Q: What does optB86b-vdW give for a 4-layer stack of InSe in AbbA BccB CbbC AccA stacking (sites lettered from the bottom, anions in capitals) (remark: not checked against measurements)?
A: The energy of the valence band top measured from the vacuum level above is -5.614 eV and the CBM energy referenced to the top-surface vacuum level is -4.931 eV.